First-principles data

Q: What does AM05 give for MgCdSnSeS₂ (Cm) (remark: doubtful)?
A: The electron effective mass is 0.26 m₀.

Q: What does r2SCAN+rVV10 give for Mo₃Se₄TeS (Cm) (remark: doubtful: the gap is so narrow that the bands may be inverted)?
A: The electron effective mass is 0.97 m₀.

Q: What does DFT (PBEsol) give for RbAgTe (P-6m2)?
A: The electron effective mass is 0.06 m₀.

Q: What does HSE06 hybrid DFT give for KAsO₃ (R-3)?
A: The electron effective mass is 0.46 m₀.

Q: What does HSE06 hybrid DFT give for Ge₅SSe₂Te₂ (Cm)?
A: The electron effective mass is 0.24 m₀.

Q: What does DFT (PBEsol) give for Ba₂SrCaO₈ (Immm)?
A: The electron effective mass is 0.66 m₀.

Q: What does DFT (PBEsol) give for Li2GeO3 (Cc)?
A: The electron effective mass is 0.50 m₀.

Q: What does DFT (PBEsol) give for Ag2CdGeS3Se (Cm) (remark: doubtful: the gap is so narrow that the bands may be inverted)?
A: The electron effective mass is 0.06 m₀.

Q: What does DFT (PBEsol) give for Rb₂HgSe (Fm-3m)?
A: The electron effective mass is 0.34 m₀.

Task: estimate the r2SCAN meta-GGA result for K₂HfF₄Br₂ (C2/m) (remark: doubtful).
Answer: electron effective mass 0.52 m₀

Q: What does DFT-LDA give for InGa₂Al₃Se₃S₃ (P31m)?
A: The electron effective mass is 0.47 m₀.

Q: What does r2SCAN meta-GGA give for PbHg₂ZnTe₂S₂ (Pmm2) (remark: doubtful: the gap is so narrow that the bands may be inverted)?
A: The electron effective mass is 0.23 m₀.